Computed values

Compound & System & Functional & Remark & Calculated mean energy of the P p in-gap level relative to the valence band maximum [eV] & Calculated lower edge of the P p gap level relative to the VBM [eV] & Calculated top of the P p level in the gap, above the valence band edge [eV] & Occupation of the in-gap P p state [%] & Percentage of the P p defect level within the gap projected onto P [%] \\
\hline
P-substituted GaN (P63mc, N-site dopant fraction 6.25%, dopant concentration 2.7×10²¹ cm⁻³) & periodic dopants in the neutral charge state, lattice vectors of the r2SCAN-relaxed undoped host, spin-orbit effects omitted & TASK on r2SCAN geometries & not checked against measurements; the valence band edge is ill-defined & 0.30 & -0.44 & 0.84 & 100 & 28 \\